Q: What does PBE+D3(BJ) give for a freestanding sheet of 2H-GaS (3 layers)?
A: The average electron effective mass is 0.51 mₑ.

Task: estimate the r²SCAN result for Zr3SnSi4S2O14 (Pm).
Answer: average electron effective mass 0.84 mₑ